Simulation summary

Within r2SCAN+rVV10, orthorhombic BaZnF₄(010) grown on cubic PbSe(100) is found to have a work of separation of 0.506 J/m², a shortest distance across of 2.54 Å and an interface dipole of -0.411 eV.
orthorhombic Na₂PtO₂(011)/α-CaF₂(110), coincidence cell 2 was studied in r2SCAN+rVV10 with HSE06 band edges, where its valence offset (film less substrate) equals 4.88 eV and its conduction offset (film less substrate) equals -1.42 eV.
cubic ZnGa₂O₄(110) grown on cubic PtP₂(110), coincidence cell 2 was studied in r2SCAN+rVV10, where its work of separation equals 1.47 J/m², its shortest distance across equals 2.15 Å and its interface dipole equals 0.625 eV.
Within r2SCAN+rVV10, tetragonal Ga₂Te₅(121) grown on cubic Si(111), coincidence cell 3 is found to have a shortest distance across of 2.43 Å.
the cubic PdCu₃(100)/rhombohedral CuAlO₂(011̄2) interface was studied in r2SCAN+rVV10 with HSE06 band edges (remark: this method failed a lab check: a barrier's change between two metals on one substrate), where its electron barrier equals 1.71 eV and its hole barrier equals 1.79 eV.
Within a dielectric-dependent hybrid + spin-orbit coupling, the interface of β-AlGaO₃ with β-Al₀.₅Ga₁.₅O₃, (001) orientation, at the in-plane lattice constant of β-AlGaO₃ (remark: this method failed a lab check: barrier for holes) is found to have a hole barrier from the first layer into the second of -0.157 eV.
Within r2SCAN+rVV10, P4/ncc Sr3SiO5(101) on F-43m BN(110) is found to have a work of separation of 1.53 J/m², a shortest distance across of 1.42 Å and an interface dipole of -2.28 eV.
cubic RuTe₂(110) grown on hexagonal MoTe₂(0001), coincidence cell 2 was studied in r2SCAN+rVV10, where its work of separation equals 0.297 J/m², its shortest distance across equals 3.36 Å and its interface dipole equals 0.145 eV.
triclinic InGa₃O₆ (P1̄) was studied in r2SCAN, where its net magnetic moment equals 0.0 μB/atom.
Within r2SCAN+rVV10 with HSE06 band edges, the hexagonal LaCu₂(0001)/tetragonal Sr₄P₂O(101) interface (remark: this method failed a lab check: a barrier's change between two metals on one substrate) is found to have an electron barrier of 0.526 eV and a hole barrier of 1.38 eV.
Within r2SCAN+rVV10 with HSE06 band edges, orthorhombic AgCuS(100)/wurtzite-kesterite Ag₂ZnSiS₄(010) is found to have a valence offset (film less substrate) of 1.25 eV and a conduction offset (film less substrate) of -0.605 eV.
Within r2SCAN+rVV10 with HSE06 band edges, orthorhombic Rb₂S₃(010)/kesterite-type Cu₂ZnSnS₄(100), coincidence cell 2 is found to have a valence offset (film less substrate) of -0.757 eV and a conduction offset (film less substrate) of 0.308 eV.
Within r2SCAN, a CoAl contact to AlGaAs₂(110) is found to have an interface energy of 1.49 J/m².
Al₀.₉Ta₀.₁O₁.₆ in contact with GaN was studied in r2SCAN with hybrid band edges (remark: a learned potential made the glass), where its hole barrier equals 1.54 eV.
Within r2SCAN+rVV10 with HSE06 band edges, Fm-3m CoO(100) on P63/mmc MgMoN2(10-12) is found to have a valence offset (film less substrate) of -1.57 eV and a conduction offset (film less substrate) of 0.760 eV.
tetragonal Sn(100) grown on cubic PoO₂(111) was studied in r2SCAN+rVV10 (remark: this method failed a lab check: work of separation), where its work of separation equals 0.697 J/m².
Within HSE06 + spin-orbit coupling, the interface of In₀.₃₁₂₅Ga₀.₆₈₇₅As₀.₉₃₇₅P₀.₀₆₂₅ with InP, (001) orientation, at the in-plane lattice constant of In₀.₃₁₂₅Ga₀.₆₈₇₅As₀.₉₃₇₅P₀.₀₆₂₅ is found to have an electron barrier from the first layer into the second of 0.177 eV, a hole barrier from the first layer into the second of 0.366 eV, a theoretical first layer's gap of 0.867 eV and a theoretical second layer's gap of 1.41 eV.
Within r2SCAN+rVV10, hexagonal WC(101̄0) grown on tetragonal Cu₂ZnSnSe₄(100) is found to have a shortest distance across of 1.90 Å and an interface dipole of 0.838 eV.
fcc Cu(100) grown on cubic SrTiO₃(100) was studied in r2SCAN+rVV10, where its shortest distance across equals 2.05 Å and its interface dipole equals 0.599 eV.
Within r2SCAN, the Ta–HfO₂ interface (remark: a learned potential made the glass; this method failed a lab check: effective work function on HfO₂) is found to have an effective work function of 3.74 eV.
Within r2SCAN+rVV10, chalcopyrite MgGeAs₂(100) grown on hexagonal MoTe₂(0001) is found to have a work of separation of 0.289 J/m², a shortest distance across of 3.13 Å and an interface dipole of 0.194 eV.
Within r2SCAN+rVV10, face-centered cubic Al(100) grown on anti-K2NiF4-type Ca₄P₂O(001), coincidence cell 2 is found to have a shortest distance across of 2.45 Å and an interface dipole of 1.70 eV.
Within r2SCAN+rVV10 with HSE06 band edges, trigonal SiO₂(101̄0)/orthorhombic LiB₃O₅(100) is found to have a valence offset (film less substrate) of -0.556 eV and a conduction offset (film less substrate) of -1.11 eV.
Within r2SCAN+rVV10 with HSE06 band edges, the cubic LaRh₂(100)/orthorhombic MoO₃(100) interface (remark: this method failed a lab check: a barrier's change between two metals on one substrate) is found to have an electron barrier of 0.143 eV and a hole barrier of 3.06 eV.
Within r2SCAN, Ga3Zr on amorphous HfO2 (remark: a learned potential made the glass; this method failed a lab check: effective work function on HfO₂) is found to have an effective work function of 3.78 eV.
In0.875Al0.125P/In0.8125Al0.0625Ga0.125As on InP(001) was studied in HSE06 + spin-orbit coupling, where its electron barrier from the first layer into the second equals -0.532 eV, its hole barrier from the first layer into the second equals -0.519 eV, its theoretical first layer's gap equals 1.57 eV and its theoretical second layer's gap equals 0.522 eV.
hexagonal PtSn(101̄1) grown on cubic GaN(100) was studied in r2SCAN+rVV10, where its shortest distance across equals 2.06 Å.
Within r2SCAN with HSE06 band edges, a Ru₂Si contact to BP(001) (remark: this method failed a lab check: a barrier's change between two contacts on one III–V crystal; this method failed a lab check: a barrier's change between two nitrides or other such compounds on Si or Ge) is found to have an electron barrier of 1.41 eV and a hole barrier of 0.541 eV.
Within r2SCAN+rVV10, face-centered cubic Al(110) grown on monoclinic La₂Si₂O₇(011), coincidence cell 3 (remark: this method failed a lab check: work of separation) is found to have a work of separation of 0.726 J/m².
Within r2SCAN+rVV10, I4/mcm CuAl2(110) on R-3c RhF3(0001) (remark: this method failed a lab check: work of separation) is found to have a work of separation of 6.99 J/m².
Within r2SCAN, tetragonal TiNiAu (I4mm) is found to have a bulk modulus of 182 GPa.
Within r2SCAN, body-centered cubic lithium is found to have a net magnetic moment of 0.0 μB/atom.